Within rev-vdW-DF2//r²SCAN+rVV10, the reaction H* + H* → H2(g) (recombinative desorption) with one atom from each of two neighbouring top atoms that aren't dimerised (SiH-H and SiH-H) on H-covered Si(001)-2×1 (2.36 nm² cell) (remark: r2SCAN+rVV10 missed its lab check on barriers; a lower path may exist) is found to have an activation barrier of 2.59 eV and a reverse barrier from the adsorbed products of 2.47 eV.
Within HSE06-D3(BJ)//r²SCAN+rVV10, the reaction F* + SiMe3(NMe2) → NMe2* + SiMe3F (SiMe3(NMe2) = (dimethylamino)trimethylsilane) on a-HfO$_2$ (F coverage: 6.7 nm⁻²) (in-plane cell area 1.19 nm²) (remark: r2SCAN+rVV10 missed its lab check on barriers; one patch of a glass that a learned potential made; the slab has a lower form) is found to have an E$_a$ from the adsorbed state of 1.78 eV and an apparent barrier (transition state vs. separated reactants) of 0.12 eV.